First-principles data

## near-interface V_O–F complex for a-Al2O3 on SnO(001), 1.1 Å into the a-Al2O3 from interface 1
r2SCAN+rVV10 results
remark: one site in one model; one charge is only metastable; includes a wider rearrangement of the stack; the same calculation in HSE06 missed its lab check
+1/0 CTL relative to the SnO VBM: 1.56 eV
+1/-1 CTL relative to the SnO VBM: 0.26 eV
0/-1 CTL relative to the SnO VBM: -1.04 eV

## bare monoclinic ZrO2(001), ordered monolayer of the carboxylic acid C7H6O2 (R-COOH → RCOO* + H*, R = phenyl, H* on a surface anion)
optB88-vdW on rev-vdW-DF2 geometries results
remark: not checked against measurements; the surface may rebuild to a lower form; a small difference, which magnifies errors; at one density or more, includes a rearrangement of the surface
ΔE_rxn per additional molecule for a coverage change from 2.48 to 3.73 nm⁻² (exothermic if negative): -2.6 eV

## Cu (Fm-3m), periodically ordered alloy containing 1 La_Cu per 16 Cu lattice sites, Cu15La, no net charge, symmetry Im-3m, stretched along [110], other stresses zero
RPBE results
remark: so low a stress is rough, and there may be a later peak
true stress σ at a tensile strain of 1%: 0.50 GPa
true stress σ at a tensile strain of 2.5%: 1.05 GPa
true stress σ at a tensile strain of 3.8%: 1.28 GPa
true stress σ at a tensile strain of 4.4%: 1.41 GPa

## pristine GaN(10-10), C atom (in C3H7O; bonded to H, O and 2 C) of reacted iPrOH (split into C3H7O (on Ga) and H (on N)), adsorbed at a surface density of 1.01 × 10¹⁴ per cm²
r2SCAN ΔSCF on r2SCAN+rVV10 geometries results
remark: not checked against measurements; other products may be lower
carbon 1s core-level binding-energy shift relative to carbon bonded to H, O and 2 carbon in gaseous 2-propanol: -1.70 eV
initial-state part of the C 1s shift (relative to C bonded to H, O and 2 C in gaseous iPrOH): -0.13 eV
final-state (screening) part of the C 1s shift (relative to C bonded to H, O and 2 C in gaseous iPrOH): -1.57 eV

## Si(111) with one H on each top Si atom, etch step (*Si)SiI3 + I(g) → *Si• + SiI4(g) (I• breaking the last Si-Si back bond; once the site has reacted with 2 HI), 1.15 nm² surface cell
r2SCAN+rVV10 results
remark: not checked against measurements; without the halogen atom's spin-orbit coupling
adsorption energy of the reactant in the initial state, negative when bound: -0.61 eV

## gaseous CoH(PF3)3
ωB97M-V//ωB97X-D3(BJ) results
GS spin multiplicity: 1

## adsorbate-free Mo (110) facet, C atom (bonded to 2 H, N and C; C-N 1.46 Å, C-C 1.53 Å; one of 2 alike) of intact adsorbed Hf(NEt2)4, adsorbed at a surface density of 0.65 × 10¹⁴ per cm²
r2SCAN+rVV10 results
min. C-H bond distance: 1.08 Å
longest C–H bond: 1.10 Å
height along the surface normal, measured from the adsorbate-free slab's topmost heavy atom: 5.7 Å

## normal-density amorphous SiO2 generated by bond switching, one HF molecule, at one cell's bottleneck, in a ring of 8 Si and 8 O atoms, centred 1.98 Å from the nearest atom of the undisturbed glass, closest contact H to O 1.60 Å
r2SCAN+rVV10 results
remark: not checked against measurements; the glass is a bond-switching model
Ea for permeation (highest transition state on the easiest route through the glass vs. the free gas): 0.07 eV
diffusion activation energy ED (maximum along the most favourable pathway through the glass, measured from the most stable site): 0.67 eV
ΔE_ZPE for the barrier to permeation: 0.08 eV

## ordered Ga0.875Al0.125As (F-43m), point defect Cd(Al), atomically ordered alloy
r2SCAN with HSE06 band edges results
remark: this method missed its lab check
maximum stable charge state, q_max: 0.00 e
minimum stable charge state: -1 e

## amorphous In-Ga-Zn oxide (In:Ga:Zn = 2:1:3), In atom (neighbours O at 2.20, 2.20, 2.24, 2.28 and 2.37 Å; nearest metal Zn at 2.99 Å; 2.13 Å from the defect) with the most spin in its sphere at an O vacancy with one H 2.9 Å away (charge 0; as H on metal; the missing O was bonded to 3 In; the metals nearest to the vacant site are In at 2.1 Å, In at 2.5 Å, In at 2.6 Å, Ga at 2.7 Å and Ga at 3.1 Å)
r2SCAN results
remark: a learned potential made the glass; the structure isn't a minimum in HSE06; it may ionize in a larger cell; this form is never the stable one in HSE06
s-orbital spin population in the atom's PAW sphere: 0.146 electrons
atomic p spin population (PAW sphere): 0.067 electrons
spin-up minus spin-down d occupation in the atom's PAW sphere: 0.002 electrons

## TiSi2 (Cmcm), Al solute, rich limits from the elemental reference phases or the onset of spontaneous vacancy formation, neglecting secondary compound phases
r2SCAN results
remark: this method missed its lab check
Ti-rich equilibrium activation enthalpy of diffusion via V_Si, with its most stable site as the zero of energy: 0.92 eV
equilibrium Ea for Si-vacancy-assisted diffusion from the ground-state site, Si-rich: 1.63 eV

## C (Fd-3m), point defect Au(C), charge +2, spin 1/2, about C3v symmetry, nucleus: C with 4 C at 1.50 to 1.56 Å and 1 Au at 2.54 Å, 1.5 Å from the atom with the most spin, mean of 3 alike
PBEsol on HSE06 geometries results
isotropic ¹³C hyperfine coupling constant: -12.3 MHz
¹³C anisotropic hyperfine parameter b (A∥ = a + 2b): 1.78 MHz
local spin population from Voronoi analysis: 0.010 electrons